Calculated properties

Q: What does DD-PBE0 on HSE06 geometries give for Mo_In in bixbyite indium oxide [Ia3̄] (charge +2, spin 1/2, on the In site with 6 O at a mean 2.19 Å, about C2 symmetry, nucleus: In with 6 O at 2.10 to 2.30 Å, 3.87 Å from the atom with the most spin, mean of 2 alike) (remark: the isotropic part lacks core polarization)?
A: The isotropic hyperfine coupling constant a_iso for ¹¹⁵In is 20.1 MHz and the axial hyperfine parameter b for indium-115 (with A∥ = a + 2b) is 0.83 MHz.

Task: estimate the r²SCAN on HSE06 geometries result for the Si_In–Hᵢ pair in zinc-blende indium phosphide [F4̄3m] (charge +1, spin 1/2, about C3v symmetry, nucleus: In with 4 P at 2.54 to 2.59 Å, 6.86 Å from the atom with the most spin, mean of 3 alike) (remark: this charge is never the stable one; the isotropic part lacks core polarization; in a test radical the isotropic part was over 25% off the all-electron value).
Answer: isotropic hyperfine coupling constant a_iso for ¹¹⁵In 125 MHz and axial hyperfine parameter b for indium-115 (with A∥ = a + 2b) 7.81 MHz